DFT results

monoclinic HfO2 (P21/c), Nb on Hf's site next to Si on Hf's site, charge -2, spin 1/2, about C1 symmetry, nucleus: Hf with 7 O at 2.04 to 2.23 Å, 5.21 Å from the atom with the most spin
functional: r2SCAN on HSE06 geometries
remark: may be spin-contaminated
spin-up minus spin-down electron count in the atom's Voronoi cell: -0.010 electrons

ZrHfO₄ (Pc, no. 7), Y_{Hf}–Hᵢ pair, polar orthorhombic phase, Hf and Zr in alternate (001) planes, charge +1, spin 1/2, about C1 symmetry, nucleus: Y with 8 O at 2.14 to 3.06 Å and 1 H at 2.74 Å, part of the defect, 2.38 Å from the atom with the most spin
functional: r2SCAN on HSE06 geometries
spin-up minus spin-down electron count in the atom's Voronoi cell: -0.001 electrons

4H-SiC (P63mc), vanadium (V, which isn't a vacancy) on Si's site next to interstitial H, 4H polytype, charge -2, spin 1, on the quasi-cubic site of Si, about Cs symmetry, nucleus: V with 1 H at 1.70 Å and 4 C at 2.05 to 2.10 Å, part of the defect and with the most spin
functional: r2SCAN on HSE06 geometries
spin-up minus spin-down electron count in the atom's Voronoi cell: 1.758 electrons

α-Ge, Cr_{Ge}, at the measured lattice, charge 0, spin 1, about Td symmetry, nucleus: Ge with 4 Ge at 2.45 Å, 7.97 Å from the atom with the most spin, mean of 12 alike
functional: hybrid DFT (HSE06)
remark: may be spin-contaminated
spin-up minus spin-down electron count in the atom's Voronoi cell: -0.010 electrons
l = 1 component of the spin population in the atom's PAW sphere: -0.005 electrons

zinc-blende InP, O_{P}–Va_{In} pair, charge -1, spin 1/2, about Cs symmetry, nucleus: In with 4 P at 2.53 to 2.60 Å, 6.36 Å from the atom with the most spin, mean of 2 alike
functional: DD-PBE0 on HSE06 geometries
spin-up minus spin-down electron count in the atom's Voronoi cell: 0.008 electrons

α-Al2O3 (R-3c), Nb on Al's site, charge 0, spin 1, about C3 symmetry, nucleus: Nb with 6 O at 2.04 to 2.13 Å, part of the defect and with the most spin
functional: r2SCAN on HSE06 geometries
spin-up minus spin-down electron count in the atom's Voronoi cell: 1.496 electrons

diamond cubic Si (Fd-3m), Au on Si's site next to interstitial Na, charge -1, spin 1/2, about C1 symmetry, nucleus: Si with 4 Si at 2.33 to 2.36 Å, 5.94 Å from the atom with the most spin
functional: PBEsol on HSE06 geometries
spin-up minus spin-down electron count in the atom's Voronoi cell: 0.026 electrons

zinc-blende SiGe (F-43m), Mn on Si's site, an ordered alloy, charge -1, spin 2, about Cs symmetry, nucleus: Si with 4 Ge at 2.36 to 2.41 Å, 3.99 Å from the atom with the most spin, mean of 2 alike
functional: hybrid DFT (HSE06)
remark: may be spin-contaminated
spin-up minus spin-down electron count in the atom's Voronoi cell: 0.014 electrons
net s-electron spin within the atom's projector augmented-wave sphere: 0.002 electrons
l = 1 component of the spin population in the atom's PAW sphere: 0.004 electrons

zircon-type HfSiO₄, La_{Hf}–La_{Hf} pair, charge -1, spin 1/2, about C2h symmetry, nucleus: Si with 4 O at 1.60 to 1.61 Å, 1.61 Å from the atom with the most spin, mean of 2 alike
functional: r2SCAN on HSE06 geometries
spin-up minus spin-down electron count in the atom's Voronoi cell: -0.007 electrons

cubic Y₂O₃, N_{O}–N_{O} pair, charge +1, spin 1/2, about C2 symmetry, nucleus: Y with 5 O at 2.23 to 2.30 Å and 1 N at 2.46 Å, 2.46 Å from the atom with the most spin, mean of 4 alike
functional: DD-PBE0 on HSE06 geometries
spin-up minus spin-down electron count in the atom's Voronoi cell: 0.022 electrons

monoclinic ZrO2 (P21/c), Ni on Zr's site, charge -1, spin 1/2, about C1 symmetry, nucleus: Ni with 6 O at 1.86 to 2.19 Å, part of the defect and with the most spin
functional: hybrid DFT (HSE06)
spin-up minus spin-down electron count in the atom's Voronoi cell: 1.031 electrons
net s-electron spin within the atom's projector augmented-wave sphere: 0.009 electrons
l = 1 component of the spin population in the atom's PAW sphere: 0.004 electrons
Nd↑ − Nd↓ in the atom's PAW sphere: 1.007 electrons

α-GaN, Ge_{Ga}–Mn_{Ga} pair, charge 0, spin 5/2, about C1 symmetry, nucleus: Mn with 4 N at 2.06 to 2.11 Å, part of the defect and with the most spin
functional: hybrid DFT (HSE06)
spin-up minus spin-down electron count in the atom's Voronoi cell: 4.569 electrons
net s-electron spin within the atom's projector augmented-wave sphere: 0.028 electrons
l = 1 component of the spin population in the atom's PAW sphere: 0.071 electrons
Nd↑ − Nd↓ in the atom's PAW sphere: 4.305 electrons

alpha-quartz SiO₂ (P3₂21, no. 154), S_{O}–Va_{Si} pair, charge +1, spin 1/2, about C1 symmetry, nucleus: Si with 4 O at 1.59 to 1.66 Å, 2.91 Å from the atom with the most spin
functional: hybrid DFT (HSE06)
remark: this charge is never the stable one
spin-up minus spin-down electron count in the atom's Voronoi cell: 0.002 electrons
net s-electron spin within the atom's projector augmented-wave sphere: 0.001 electrons
l = 1 component of the spin population in the atom's PAW sphere: 0.001 electrons

beta-Si₃N₄, Mg_{Si}–Si_{N} pair, charge 0, spin 1/2, on the N site with 3 Si at a mean 1.73 Å, about Cs symmetry, nucleus: Si with 3 N at 1.75 to 1.76 Å, with the most spin
functional: DD-PBE0 on HSE06 geometries
spin-up minus spin-down electron count in the atom's Voronoi cell: 0.274 electrons

hexagonal La₂O₃, Hf_{La}–Va_{O} pair, charge -2, spin 3/2, on the O site with 4 La at a mean 2.39 Å, about C3v symmetry, nucleus: La with 7 O at 2.39 to 2.79 Å, 3.87 Å from the atom with the most spin, mean of 3 alike
functional: hybrid DFT (HSE06)
remark: the ground state is unsure
spin-up minus spin-down electron count in the atom's Voronoi cell: 0.033 electrons
l = 1 component of the spin population in the atom's PAW sphere: 0.001 electrons
Nd↑ − Nd↓ in the atom's PAW sphere: 0.013 electrons
f-electron spin density integrated over the atomic PAW sphere: 0.005 electrons

beta-Ga₂O₃, Ti_{Ga}–Zn_{Ga} pair, charge +1, spin 1/2, on the Ga site with 4 O at a mean 1.84 Å and the Ga site with 6 O at a mean 2.00 Å, about C1 symmetry, nucleus: Ti with 6 O at 1.81 to 2.14 Å, part of the defect, 4.65 Å from the atom with the most spin
functional: PBEsol on HSE06 geometries
spin-up minus spin-down electron count in the atom's Voronoi cell: 0.000 electrons

ZB GaAs, Si_{Ga}–Va_{As} pair, charge +1, spin 1/2, about Cs symmetry, nucleus: Ga with 3 As at 2.49 to 2.59 Å, 3.73 Å from the atom with the most spin, mean of 2 alike
functional: hybrid DFT (HSE06)
remark: this charge is never the stable one
spin-up minus spin-down electron count in the atom's Voronoi cell: 0.047 electrons
net s-electron spin within the atom's projector augmented-wave sphere: 0.017 electrons
l = 1 component of the spin population in the atom's PAW sphere: 0.016 electrons
Nd↑ − Nd↓ in the atom's PAW sphere: 0.004 electrons